Computed values

When WF6 adsorbed on OH/H2O-terminated AlN(0001), 3 OH and 1 H2O per 4 top Al atoms (molecular adsorption, coverage 1.00 nm⁻²) is calculated with r²SCAN+rVV10 (remark: the slab has an unscreened polarization field; the surface is metastable, as it has a lower form; a bond of the surface opens), the shortest bond from adsorbate W to surface O is 1.83 Å, the shortest hydrogen bond (O-H···F, from the surface's H to the acceptor) is 1.50 Å and the largest change in W-F bond length on adsorption is 0.125 Å.

We ran RPBE on rescaled rev-vdW-DF2 geometries on O absorbed interstitially just beneath the CoSi2(110) surface with Co/Si termination (least tightly bound of 8 adsorbed O per cell (9.9 per nm²), incorporated at its most favorable site up to 2.15 Å into the slab, with the others kept on the surface) (remark: the same calculation in rev-vdW-DF2 missed its lab check on pure metals; metastable, as a structure with a displaced host atom lies lower) and found that its energy relative to O on the surface is 1.19 eV.

When an extra Co atom in amorphous Zn2SiO4 (charge 0, mean over cells' lowest sites) is calculated with r2SCAN meta-GGA (remark: this method missed its lab check; a learned potential made the glass; charge or spin leaves the guest in some cells), the distance from Co to its nearest atom is 1.93 Å.

When the reaction Ru(Me-amd)2(CO)2* + O* → Ru(CH3NC(CH3)NCH2)(Me-amd)(CO)2* + OH* on Ru(10-15) precovered with 5.9 O per nm² (1.69 nm² cell, Me-amd: N,N'-dimethylacetamidinate) is calculated with r²SCAN+rVV10//rev-vdW-DF2 (remark: the same calculation in rev-vdW-DF2 missed its lab check on clean surfaces' barriers; the layer rearranges into a higher form than its reference, and a lower one may exist; the search may have missed a lower arrangement of the layer), the activation barrier from the separately adsorbed reactants is 2.05 eV.

When a single O vacancy in the near-interface region of an amorphous Al2O3/(-201)-oriented β-Ga2O3 structure (3-coordinated site (all Al) in amorphous Al2O3, 3.4 Å away from interface 1) is calculated with HISS (remark: one site in one model; a metastable level in HSE06; a lower structure may be missing; the same calculation in HSE06 missed its lab check), the transition level above valence band of β-Ga2O3 (+2/+1) is 5.29 eV.

We ran r2SCAN meta-GGA on an In atom (bonded to 6 O; 3.41 Å from the defect) at interstitial H (charge +1; as a hydroxyl; nearest metals Ga at 2.4 Å, In at 2.6 Å, Ga at 2.7 Å, Ga at 3.1 Å and Ga at 3.2 Å) in a-In–Ga–Zn–O with cation ratio In:Ga:Zn = 3:2:1 (remark: such values missed their lab check, which had only other elements; a learned potential made the glass; includes a lasting rearrangement of the glass) and found that its quadrupole coupling C_Q of ¹¹⁵In is 242 MHz and its field-gradient asymmetry η is 0.17.

We ran r²SCAN with a full core hole on an O atom (of a hydroxyl; neighbours Zn at 1.98 Å (which has 4 O), Zn at 2.02 Å (4 O), Zn at 2.03 Å (4 O); H at 1.008 Å; 1.01 Å from the defect) at interstitial H (charge +1; as a hydroxyl; nearest metals Zn at 2.4 Å, Zn at 2.5 Å, Zn at 2.5 Å, Zn at 2.6 Å and Zn at 2.6 Å) in amorphous gallium zinc oxide with an atomic Ga:Zn ratio of 1:5 (1 eV smearing, energy calibration from the experimental ZnO peak position) (remark: not checked against measurements; a learned potential made the glass) and found that its peak cross-section of the O K-edge absorption (1st of 2 peaks) is 0.94 Mb and its peak cross-section of the O K-edge absorption (2nd of 2 peaks) is 1.73 Mb.

When the first-order saddle point on the gas-phase protolysis pathway from Nb(CH3O)F4 + CH3OH to Nb(CH3O)2F3 + HF (reaction path with spin multiplicity 1) is calculated with ωB97X-D3(BJ), the Nb-F distance (breaking bond) is 2.25 Å, the Nb-F Mayer bond order (breaking bond) is 0.38, the H-O distance (breaking bond) is 1.33 Å, the H-O Mayer bond order (breaking bond) is 0.32, the Nb-O distance (forming bond) is 2.03 Å and the Nb-O Mayer bond order (forming bond) is 0.68.

We ran r2SCAN meta-GGA on polar o-HfO2 with 12.5% of the cations replaced by Ti ((111) epitaxial film, biaxial strain of -2%, alloy modelled by one Hf28Ti4O64 SQS, spatially uniform switching by oxygen transit through the metal planes, via Pbcm) (remark: the same calculation in r2SCAN+rVV10 missed its lab check; real films switch at far lower fields) and found that its intrinsic coercive field from the path's steepest slope (forward) is 15.4 MV/cm and its intrinsic coercive field from the path's steepest slope (backward) is 14.8 MV/cm.

When cleavage fracture on (10-10) planes in indium monophosphide [P63mc] (wurtzite, cleaved across the 2.41 Å interlayer spacing, mixed In/P termination on both faces) is calculated with r²SCAN+rVV10 on r²SCAN geometries (remark: not checked against measurements), the relaxed work of separation (both faces together, in the 1×1 cell) is 1.496 J/m², the rigid work of separation (both faces together, unrelaxed) is 2.26 J/m² and the peak traction (in rigid separation, estimated at r2SCAN's peak opening) is 14.4 GPa.

When Ge-doped AlN (P63mc, 1.39% of Al sites substituted, 6.7×10²⁰ cm⁻³) (neutral dopants arranged periodically, fixed undoped r2SCAN cell, without spin-orbit interaction) is calculated with TASK on r²SCAN geometries (remark: not checked against measurements), the shift of the valence band edge on doping (aligned at the host's cores) is -0.004 eV, the spectral weight kept by the valence band edge is 98 %, the share of the valence band edge on Ge is 0.3 % and the spin splitting of the valence band edge (minority minus majority) is 0.022 eV.

When a C atom (bonded to 3 H and Al; one of 2 alike) of intact adsorbed AlMe2(OiPr) on clean anatase TiO2(101) surface (adsorbed at an areal density of 0.86/nm²) is calculated with r²SCAN on r²SCAN+rVV10 geometries, the Bader charge of C (ground state) is -0.60 e, the Bader charge of C (with the core hole, counting its charge) is -1.36 e, the adsorbate's gain of Bader electrons with the core hole (which overstates the charge transfer) is 0.12 and the range of the initial-state C 1s shifts over the like atoms (highest less lowest) is 0.21 eV.

When the V_Al–I complex in platinum dialuminide [Fm-3m] is calculated with r2SCAN meta-GGA (remark: not checked against measurements; the lowest interstitial has a host atom off its site, which may take a high barrier to reach; in the undisturbed crystal it would dissolve less, bind to vacancies much more strongly and perhaps move faster), the log10 of the vacancies per host atom needed to trap half of the I (100 °C) is -20.8, the log10 of the vacancies per host atom needed to trap half of the I (400 °C) is -11.2 and the log10 of the vacancies per host atom needed to trap half of the I (800 °C) is -6.8.

We ran r2SCAN meta-GGA on a Zn atom (with a share of the trapped electrons; neighbours O at 1.90, 2.03 and 2.15 Å; nearest metal Ga at 2.41 Å; 1.73 Å from the defect) at an O vacancy (charge 0; the missing O was bonded to 2 In, 1 Ga and 1 Zn; nearest metals Zn at 1.7 Å, Ga at 2.0 Å, In at 2.4 Å, In at 2.6 Å and Ga at 3.2 Å) in a-In–Ga–Zn–O with cation ratio In:Ga:Zn = 4:1:1 (remark: such values missed their lab check; a learned potential made the glass) and found that its quadrupole coupling C_Q of ⁶⁷Zn is 27.2 MHz and its field-gradient asymmetry η is 0.47.

When Cl_{i} in diamond cubic elemental silicon [Fd-3m] (charge 0, spin 1/2, about C2 symmetry, nucleus: Cl with 2 Si at 2.17 Å, part of the defect, 2.17 Å from the atom with the most spin) is calculated with DD-PBE0 on HSE06 geometries (remark: the cell is far too small for this state; sensitive to the k-mesh; the isotropic part lacks core polarization), the isotropic ³⁵Cl hyperfine coupling a is 38.3 MHz and the axial ³⁵Cl hyperfine coupling b (A∥ = a + 2b) is -0.96 MHz.

When a surface Ga atom (bonded to 3 O, and to N of the adsorbate; 1.0 Å below the adsorbate-free surface's top heavy atom) beside the adsorbed product of the step O-H* + Ta(NtBu)(NEt2)3 → O-Ta(NtBu)(NEt2)2* + HNEt2 on a-InGaZnO4 (6.9 OH/nm²) (adsorbed at an areal density of 0.86/nm²) is calculated with r²SCAN ΔSCF on r²SCAN+rVV10 geometries (remark: its lab check passed, but had no case like this; one small patch, and a learned potential made the glass; the surface is metastable, as it has a lower form; its calibration, in a metal, may not carry over; the product may have lower forms), the core-level Ga 2p3/2 binding energy (from the vacuum level of the adsorbate-free surface, calibrated to one measured line) is 1121.95 eV.